gas-phase reaction Ir(MeCp)(chd) → IrH(chd) + cyclo[C(CH2)CHCHCHCH], chd: 1,3-cyclohexadiene by ωB97M-V//PBE0-D3(BJ) (remark: not checked against measurements) -> enthalpy change for the reaction at 298 K 379.9 kJ mol⁻¹
an intermediate of the gas-phase silylation Ir(acac)(CO)2 + SiH4 → Ir(SiH3)(CO)2 + Hacac, singlet, whose only reacting bonds are the old Ir-O and the new Ir-Si; Hacac: acetylacetone (enol), acac: acetylacetonate by ωB97M-V//ωB97X-D3(BJ) (remark: not checked against measurements) -> relative enthalpy at 298 K (vs. separated reactants) -36.0 kJ mol⁻¹
slab model of the orthorhombic Pca21 HfO2 (001) surface (free-standing, 6 cation layers), polar axis c, 1×2 cell, with 1 × (O²⁻ added on the positive face and O²⁻ taken off on the negative face) per 52 Å² cell by r2SCAN+rVV10 (remark: the same calculation in HSE06 missed its lab check; the k-mesh can miss a band edge) -> ionisation potential from the bulk valence band maximum at the positively polarised face 7.65 eV, bulk-referenced ionization potential of the negatively polarized surface 8.16 eV
amorphous In-Ga-Zn oxide (In:Ga:Zn = 1:1:2), H atom (neighbours In at 2.19 Å (which has 5 O); nearest O at 2.55 and 2.68 Å; H at 0.787 Å) at an O vacancy holding two H (charge +1; as H2; the missing O was bonded to 2 In and 2 Zn; nearest metals In at 2.1 Å, Zn at 2.3 Å, In at 2.6 Å, Zn at 3.0 Å and Ga at 3.4 Å) by r2SCAN (remark: a learned potential made the glass; it may ionize in a larger cell; this form is never the stable one in HSE06) -> s-projected atomic spin population (PAW sphere) -0.004 electrons
1H-WSe2 monolayer, free-standing, with one top-side Se point vacancy and one Mg atom by RPBE on r2SCAN+rVV10 geometries (remark: the same calculation in r2SCAN+rVV10 missed its lab check) -> binding energy at the global-minimum site with respect to the free atom, positive if bound 0.62 eV, energy at the global minimum site vs. adatom on the pristine sheet -0.67 eV
3C-SiC (F-43m), B on C's site, 3C polytype, charge 0, spin 1/2, about C1 symmetry, nucleus: Si with 3 C at 1.89 to 1.90 Å and 1 B at 1.92 Å, 1.92 Å from the atom with the most spin by r2SCAN on HSE06 geometries (remark: the isotropic part lacks core polarization) -> isotropic part of the ²⁹Si hyperfine tensor 20.9 MHz, silicon-29 dipolar hyperfine coupling constant (A∥ − A_iso)/2 -0.30 MHz
β-Si3N4, O_{i}, charge -2, no free-carrier scattering, 1e20 defects/cm³, 300 K, relaxation-time approximation by r2SCAN + T-matrix and Boltzmann transport (remark: this method missed its lab check on dopants that give free carriers; the defect's scattering is probably a little low; this method makes the pure crystal's conductivity far too high) -> frequency at which the cumulative κ_L reaches 50% of its total 3.4 THz, phonon MFP at 50% thermal conductivity accumulation 460 nm
a (001) superlattice of perovskite SrTiO3 and LaAlO3, 3 and 1 cation planes in turn, stress-free, space group P4bm by r2SCAN+rVV10 (remark: not checked against measurements) -> mean strontium–ligand distance 2.723 Å, minimum first-shell bond length R_min of Sr 2.584 Å, effective number of nearest neighbors around Sr 11.4, maximum Sr displacement from the ideal position 0.12 Å, mean lanthanum–ligand distance 2.646 Å, minimum first-shell bond length R_min of La 2.536 Å
amorphous Al2O3 with 7.2 OH per nm², MoO2Cl2 adsorbed on a full inhibitor layer of trichloro(propyl)silane (bound by Si(nPr)Cl3 + H* → SiC3H7Cl2* + HCl; 2.7 per nm²), less one molecule per cell,, 1.11 nm² cell by HSE06-D3(BJ)//r2SCAN+rVV10 (remark: not checked against measurements; one patch of a glass that a learned potential made; the slab has a lower form) -> molecular E_ads, negative for exothermic adsorption -1.28 eV
solid C13H36Si4 (SMILES C[Si](C)(C)C([Si](C)(C)C)([Si](C)(C)C)[Si](C)(C)C), molecular crystal, space group P213, 4 formula units per primitive cell by r2SCAN-D4//rev-vdW-DF2 (remark: the same calculation in rev-vdW-DF2 missed its lab check on differences between like compounds; melting and decomposition are ignored) -> decadic logarithm of the saturation pressure p_sat in Pa at 25 °C -0.4, decadic logarithm of the saturation pressure p_sat in Pa at 75 °C 1.9, decadic logarithm of the saturation pressure p_sat in Pa at 125 °C 3.6, decadic logarithm of the saturation pressure p_sat in Pa at 175 °C 4.9, sublimation point at 1 Torr 355 K
one Na atom on free-standing monolayer 1T-TiS2 with two S vacancies, one in each face and as close as they can be by r2SCAN+rVV10 (remark: this method missed its lab check; includes a lasting relaxation of the sheet; the empty opening is metastable) -> binding energy at the global-minimum site with respect to the free atom, positive if bound 2.99 eV, saddle-point energy for permeation relative to the free atom -0.91 eV, ΔE at the most stable site vs. bulk Na -1.86 eV, E_TS for penetration vs. bulk Na 0.22 eV, energy at the global minimum site vs. adatom on the pristine sheet 0.07 eV, energy at the through-sheet saddle point with respect to an adatom on the defect-free sheet 2.15 eV
gas-phase dissociative ionization e⁻ + SiH3(OMe) → SiH2(OMe)⁺ + H + 2 e⁻ by B2GP-PLYP-D3(BJ)//ωB97X-D3(BJ) (remark: not checked against measurements) -> 0 K thermochemical threshold energy 10.77 eV
dissociation of adsorbed (CH3)3CNH2 into adsorbed (CH3)3CNH and H on Mo(110) by RPBE//rev-vdW-DF2 -> activation energy from the adsorbed reactant 0.92 eV, E_TS − E(gas-phase reactant) 0.56 eV
clean Si(001)-(2×1) with a single substitutional Sb in the top layer, at the nearest equivalent site not directly bonded to the reaction site, reaction PH3(g) → PH2* + H* (dissociative adsorption) at the two atoms of one dimer (bare Si and bare Si), 2.36 nm² cell by RPBE//r2SCAN+rVV10 (remark: not checked against measurements) -> E(product) − E(separated reactants) -1.80 eV
zinc-blende SiGe (F-43m), vacancy of Ge next to a vacancy of Si, an ordered alloy, charge -1, spin 1/2, about C1 symmetry, nucleus: Si with 3 Ge at 2.41 to 2.50 Å, 4.42 Å from the atom with the most spin by DD-PBE0 on HSE06 geometries (remark: the ground state is unsure; sensitive to the k-mesh) -> atomic spin population (Voronoi partitioning) 0.051 electrons
one excess Cu atom in hydrogenated a-SiCN at 39 at.% H, mean over cells' lowest sites by r2SCAN+rVV10 on r2SCAN geometries (remark: not checked against measurements; the glass is a bond-switching model; an electronic state is unsure; inside a band) -> (2+/+) double donor level above the valence band -0.54 eV